Simulation summary

DFT (PBEsol) predicts that tetragonal TiMg₂O₄ has an energy of formation of -3.00 eV per atom. Experimentally, TiMg2O4 (Fd-3m) has a formation enthalpy of -2164 kJ/mol (298 K). DFT (r2SCAN) predicts that monoclinic Hg₃Au₂Y₂ (C2/m) has an energy of formation of -0.59 eV per atom. r2SCAN+D3(BJ) gives monoclinic Pt₃VS₂Se₆ (Pm) (remark: doubtful: it includes the strain energy of another functional's geometry) an energy of formation of -0.51 eV per atom. DFT (PBEsol) predicts that hexagonal PbCdCa (P6̄2m) has an energy of formation of -0.44 eV per atom. SevenNet-0 (machine-learned potential) gives rhombohedral BiBaO₃ (R3̄) an energy of formation of -1.87 eV per atom. DFT (PBEsol) predicts that ScPt2Si2 (P4/nmm) has an energy of formation of -1.02 eV per atom. PET-MAD-S 1.6 (machine-learned potential) predicts that PdBiAs (P213) has an energy of formation of -0.24 eV per atom. DFT (r2SCAN) gives tetragonal SnIn₂AgSr (I4mm) an energy of formation of -0.43 eV per atom. OFR2 predicts that Ca2Co2BC (Imma) (remark: doubtful: it includes the strain energy of another functional's geometry) has an energy of formation of -0.29 eV per atom. PET-OMAD-S (machine-learned potential) gives rhombohedral CuGePSe (R3m) an energy of formation of -0.16 eV per atom. r2SCAN+D3(BJ) gives rhombohedral Ta₃CSe₃ (R3̄) an energy of formation of -0.81 eV per atom. SG4 predicts that monoclinic Ag₂TeSeS (Cm) has an energy of formation of 0.05 eV per atom. vdW-DF2 predicts that tetragonal SnBa₄S₅ (I4/m) has an energy of formation of -2.21 eV per atom. MACE-MPA-0 (machine-learned potential) predicts that trigonal Ga₄NP₂Sb (P3m1) has an energy of formation of -0.13 eV per atom. RPA@r2SCAN gives TiVO3 (R3c) (remark: not the ground state) an energy of formation of -2.78 eV per atom. DFT (LDA) predicts that monoclinic Al₂Zn₄Sc₃ (C2/m) (remark: doubtful: it includes the strain energy of another functional's geometry) has an energy of formation of -0.42 eV per atom. DFT (LDA) gives orthorhombic ZnCd₂MgTe₂S₂ (Cmm2) (remark: doubtful: it includes the strain energy of another functional's geometry) an energy of formation of -0.65 eV per atom. DFT (r2SCAN) predicts that hexagonal InAuSc (P6̄2m) has an energy of formation of -0.76 eV per atom. rev-vdW-DF2 predicts that monoclinic CaSrPbBaTe₄ (P2/m) (remark: doubtful: it includes the strain energy of another functional's geometry) has an energy of formation of -1.39 eV per atom. vdW-DF3-opt1 gives tetragonal Cu₂BeSiTe₄ (I4̄2m) (remark: doubtful: it includes the strain energy of another functional's geometry) an energy of formation of -0.09 eV per atom. PET-OMAD-S (machine-learned potential) gives orthorhombic Bi₂La₃Te (Immm) an energy of formation of -1.07 eV per atom. r2SCAN-L gives monoclinic W₃Ta₂S₁₀ (Cm) (remark: doubtful: it includes the strain energy of another functional's geometry) an energy of formation of -1.01 eV per atom. AM05 gives hexagonal Hf₂CBi (P6₃/mmc) (remark: doubtful: it includes the strain energy of another functional's geometry) an energy of formation of -0.66 eV per atom. DFT (r2SCAN) gives Ta2Nb2Se3S3 (Pm) an energy of formation of -1.07 eV per atom. BLYP predicts that monoclinic Al₂Zn₃Pd₂ (C2/m) (remark: doubtful: it includes the strain energy of another functional's geometry) has an energy of formation of -0.38 eV per atom. r2SCAN+SOC gives tetragonal Pd₅Y₂Ge₂ (P4/mmm) an energy of formation of -0.88 eV per atom. rVV10 gives monoclinic CdPb₂O₂I₂ (C2/m) an energy of formation of -1.18 eV per atom. PET-OMat-S (machine-learned potential) gives tetragonal ScKTe₄ (P4/nbm) an energy of formation of -0.83 eV per atom. DFT (r2SCAN) gives tetragonal AgCd₂Li₂ (P4/m) an energy of formation of -0.20 eV per atom. hybrid DFT (HSE06) gives monoclinic Sn₄AuNi (P2₁/c) (remark: doubtful: it includes the strain energy of another functional's geometry) an energy of formation of -0.07 eV per atom. DFT (LDA) predicts that a 2D sheet of monoclinic InSnS₂Br (P2₁/m) (1L) (remark: doubtful: it includes the strain energy of another functional's geometry) has an energy of formation of -0.63 eV per atom. DFT (r2SCAN) gives monoclinic Mo₈NiCr₇B₈ (Cm) an energy of formation of -0.22 eV per atom.